Sr6SnSiO2 (space group P4/mmm), 1 + 1 superlattice | PBEsol | calculated band gap 0.0 eV
MnNi5 (space group Amm2) | r²SCAN+rVV10 | calculated band gap 0.0 eV
Ta5VAu2 (space group P-4m2) | PBEsol+DMFT | calculated band gap 0.0 eV
BaSrAu2P2 (space group I-4m2), superlattice period 1 + 1 | HSE06 | calculated band gap 0.0 eV
AgAuSnO2 (space group C2/c) | TASK | calculated band gap 1.5 eV
BaLa2Co (space group R3m) | LDA | calculated band gap 0.0 eV
K2ScInO4 (space group P-6m2), superlattice period 2 + 2 | PBEsol | calculated band gap 2.5 eV
potassium niobium oxide (KNbO3) (space group P4mm) | HSE06 | calculated band gap 2.9 eV
HfZrZnN (space group C2/m), superlattice period 2 + 2 | SG4 | calculated band gap 0.0 eV
Co2PdNi3 (space group P3m1) | LDA | calculated band gap 0.0 eV
NbIrSi (space group Pnma) | PBEsol | calculated band gap 0.0 eV
IrCo2Ni2 (space group P4/m), superlattice period 1 + 1 | WC | calculated band gap 0.0 eV
Ta2S (space group P4/nmm) | HSE06+D3(BJ) | calculated band gap 0.0 eV
PbTlSeBr (space group R3m) | rev-vdW-DF2 | calculated band gap 0.9 eV
LiYCu2P2 (space group P-3m1) | LDA | calculated band gap 0.0 eV
Al2SeSBrCl (space group Pm), 2 + 2 superlattice | GW (G0W0 from HSE06) | calculated band gap 4.6 eV